[SCAN+rVV10] C10H8Br2Fe (space group P21), under 3 GPa pressure: theoretical bandgap energy = 3.14 eV
[r²SCANh] InAl3BN5 (space group Cm): theoretical bandgap energy = 3.42 eV
[rev-vdW-DF2] Pd3Si (space group Pm-3m), cell parameters taken from Ni3Si: theoretical bandgap energy = 0.00 eV
[hybrid DFT (HSE06)] Cr7Ge (space group Pm-3), +2% biaxial strain in the (111) plane: theoretical bandgap energy = 0.00 eV
[HSE06+D3(BJ)] Hf2Pt2S3Se5 (space group P3m1), at 8 GPa: theoretical bandgap energy = 0.00 eV
[DFT (PBEsol)] Ni2AgCu5 (space group C2/m), +1% uniaxial deformation along [001]: theoretical bandgap energy = 0.00 eV
[TASK] PtZrSnSe6 (space group P-31m): theoretical bandgap energy = 0.23 eV
[HLE17] MgGaF5 (space group C2/c): theoretical bandgap energy = 6.63 eV
[r²SCAN+D4] C4H6N4O4 (space group R-3), under 2 GPa pressure: theoretical bandgap energy = 3.16 eV
[r²SCAN+rVV10] TiPtS2Se2 (space group P-3m1), -2.25% (11-20) biaxial strain: theoretical bandgap energy = 0.00 eV
[hybrid DFT (HSE06)] SnZn4Se5 (space group I-4m2): theoretical bandgap energy = 1.40 eV
[hybrid DFT (HSE06)] Cr2B (space group I4/mcm), -1% biaxial strain in the (001) plane: theoretical bandgap energy = 0.00 eV [lab value: unstrained Cr2B (tetragonal, I4/mcm): band gap 0 eV (metallic, no gap)]